First-principles data

InGaZnO4 with an amorphous structure, O atom (neighbours Zn at 1.90 Å (which has 3 O), Zn at 2.00 Å (4 O), In at 2.17 Å (5 O); 2.03 Å from the defect) at an O vacancy (charge +2; the missing O was bonded to 1 In and 3 Zn; nearest metals Zn at 2.2 Å, In at 2.2 Å, Zn at 2.4 Å, Zn at 2.5 Å and Zn at 3.3 Å) / LAK with a full core hole on r2SCAN geometries (remark: such values missed their lab check; a learned potential made the glass) / E_onset(with defect) − E_onset(without defect) for the same atom's O K-edge absorption -0.03 eV / O K-edge XAS centroid shift vs. the same atom in the defect-free structure -0.77 eV